Compound & System & Method & Shortest nonbonded I···F distance between adsorbate I and surface F [Å] & Largest Δr(Hf–I) upon adsorption [Å] \\
\hline
HfI4/α-Al2O3(0001) adsorption system, fluorinated surface with 15.3 bridging fluorine atoms/nm² & coverage 0.73 per nm², intact & r2SCAN+rVV10 & 3.58 & 0.003 \\